Computed values

detailed balance with unit sticking on r²SCAN+rVV10//rev-vdW-DF2 run on HiPr-amd adsorbed on Al-terminated NiAl(100), HiPr-amd: N,N'-diisopropylacetamidine (remark: the same calculation in rev-vdW-DF2 missed its lab check on binding energies) finished: log10(kd/s⁻¹) for desorption at 200 °C = -10.8, log10(kd/s⁻¹) for desorption at 300 °C = -5.3, log10(kd/s⁻¹) for desorption at 400 °C = -1.4